DFT results

Compound & Space group & Functional & Net magnetic moment [μB per atom] \\
\hline
orthorhombic HfV$_{2}$ & No. 74 & DFT (PBE) & 0.00 \\